Simulation summary

compound & symmetry & case & functional & result \\
\hline
post-perovskite MgGeO3 & Cmcm & +2% biaxial strain in the (100) plane, other dimensions held & GGA-PBEsol & median optical transition energy 9.719 eV; strain energy 9.606 meV/atom; direction-averaged in-plane stress σ$_{ip}$ (positive for tension) 8.297 GPa \\
cubic IrCo$_{3}$Ti$_{4}$P$_{4}$ & P-43m & constrained to the Ti$_{4}$Co$_{3}$IrAs$_{4}$ lattice & TASK & median optical transition energy 3.679 eV \\